Computed values

Q: What does r²SCAN give for TiV5 (C2/m)?
A: The unit cell dimension a is 9.132 angstrom, the length of lattice vector b is 4.199 angstrom, the c-axis length is 5.333 angstrom, the crystal density is 6.041 g/cm³, the average nearest-neighbor distance is 2.555 angstrom and the angle between the a and c axes of the conventional cell is 125.6 °.